Computed values

* trigonal ordered Ga<sub>0.5</sub>Al<sub>1.5</sub>Se<sub>3</sub> (P3): DFT (r2SCAN) calculated electronic band gap 2.76 eV
* orthorhombic ordered ZnSb<sub>0.5</sub>As<sub>0.5</sub> (Pca2<sub>1</sub>): r2SCAN+rVV10 calculated electronic band gap 0.24 eV
* Ti3Ni2Al (Fd-3m): DFT-PBEsol density 5.69 g/cm^3, total density of states (TDOS) at E<sub>F</sub> 1.79 per eV per atom
* ScSbO4 (Cmmm): first-order quasi-harmonic phonons in HSE06 (with r2SCAN's k-mesh correction) largest principal thermal expansion coefficient α<sub>max</sub> (HSE06, 300 K) 7.1 ×10⁻⁶ K⁻¹
* orthorhombic lithium ruthenium nitride LiRu<sub>7</sub>N (Amm2): DFT (r2SCAN) cell volume per atom 12.5 A^3/atom
* zinc-blende GeSi (F-43m): r2SCAN with the gap of HSE06, with independent particles maximum refractive index over all polarization directions at a wavelength of 1550 nm 3.48
* ScSbSe (P4/nmm), (102) surface: DFT (r2SCAN) specific surface energy 0.39 J m-2
* monoclinic calcium nickel palladium oxide Ca<sub>2</sub>NiPdO<sub>6</sub> (C2/m), temperature: 300: Boltzmann equation in the hybrid HSE06 HSE06 lattice thermal conductivity κ<sub>lat</sub> at 300 K, averaged over x, y and z 23.7 W/m·K, LTC in the most thermally resistive direction at 300 K from the phonon Boltzmann equation at the HSE06 level 13.82 W/m·K, ratio of κ<sub>L</sub> along the most conductive direction to that along the least conductive at 300 K (Boltzmann transport, HSE06) 2.75, avg. phonon linewidth/frequency (300 K, BTE, HSE06) 0.74 %, wave-like tunneling fraction of κ<sub>L</sub> at 300 K from the Boltzmann transport equation with HSE06 1.35 %